DFT results

| Crystal | System | Method | Remark | Result |
|---|---|---|---|---|
| the reaction Ru(PhEt)* → Ru* + PhEt* on Ru(10-15) | PhEt: ethylbenzene | harmonic transition-state theory on r²SCAN+rVV10//rev-vdW-DF2 | the same calculation in rev-vdW-DF2 missed its lab check on barriers; the barrier may be too low, as DFT didn't follow the whole path | log10 of the rate constant of the forward reaction in s⁻¹ at 200 °C 1.7; log10 of the rate constant of the forward reaction in s⁻¹ at 300 °C 3.6; log10 of the rate constant of the forward reaction in s⁻¹ at 400 °C 5.0; 300 °C reverse rate constant per site at unit coverages, log10(k/s⁻¹) 5.6 |
| gaseous FeBr2(CO) | name: dibromo(carbonyl)iron | ωB97M-V without VV10//ωB97X-D3(BJ) | - | dipole moment 3.04 D |
| ion-pair production in the gas phase (e + LaCl3(AsH3) → LaCl2(AsH3)⁺ + Cl⁻ + e) | - | CCSD(T)//ωB97X-D3(BJ) | not checked against measurements | minimum energy thermochemically required for the reaction at 0 K 7.26 eV |
| clean In0.5Ga0.5As(110) | recoil ejection of As from the surface, kick along the outward normal to the As atom, which has 2 As-In and 1 As-Ga bonds to the surface and is outermost, 1.46 nm² cell at 0 K | HSE06 on r²SCAN geometries | not checked against measurements | neutral As removal energy at frozen geometry 5.16 eV |